DFT results

Q: What does DFT (PBEsol) give for Nb3Fe2Pd (P4/mmm)?
A: The V/N is 14.5 Å³ per atom.

Q: What does DFT (r2SCAN) give for Hf3Ru6InGa2 (Immm)?
A: The V/N is 15.6 Å³ per atom.

Task: estimate the HISS result for MgCd2Hg2Te5 (I-4m2).
Answer: V/N 34.4 Å³ per atom

Q: What does DFT (LDA) give for TiPt2In (Fm-3m)?
A: The V/N is 15.9 Å³ per atom.

Task: estimate the PET-OMAD-S (machine-learned potential) result for Al3AsSb2 (P3m1) (under 1 GPa).
Answer: V/N 26.5 Å³ per atom

Q: What does SevenNet-0 (machine-learned potential) give for BeCd3SeTe3 (R3m)?
A: The V/N is 31.2 Å³ per atom.

Q: What does PET-OMAD-S (machine-learned potential) give for Ag2CdSnS2Se2 (Fmm2)?
A: The V/N is 25.4 Å³ per atom.

Q: What does PET-MAD-S 1.6 (machine-learned potential) give for InAlPAs (Pmm2)?
A: The V/N is 24.2 Å³ per atom.